Simulation summary

a-SiO2 with 4.1 surface OH sites per nm², band of the antisymmetric deformation of CH3 bonded to Si (4 modes per cell) at the reacting site after the step O-H* + SiMe3(OEt) → O-SiMe2(OEt)* + CH4, supercell cross-section 1.5 nm² by r2SCAN+rVV10 (remark: such values missed their lab check in r2SCAN+rVV10; one small patch, and a learned potential made the glass; the product may have lower forms) => harmonic frequency ω of the band's lowest-frequency mode 1431 cm⁻¹, harmonic vibrational frequency of the band's highest mode 1449 cm⁻¹
clean (2 × 1) Si(001) surface, band of the antisymmetric Si-Cl stretch of Cl bonded to Si (2 modes per cell) at the reacting site after the step SiHCl3(g) → SiCl3* + H* (at the two atoms of one dimer (bare Si and bare Ge)), supercell cross-section 2.4 nm² by r2SCAN+rVV10 (remark: the product may have lower forms) => harmonic frequency ω of the band's lowest-frequency mode 557 cm⁻¹, harmonic vibrational frequency of the band's highest mode 582 cm⁻¹, harmonic frequency ω seen with the IR field perpendicular to the surface plane 581 cm⁻¹, harmonic vibrational frequency (E ∥ surface) 565 cm⁻¹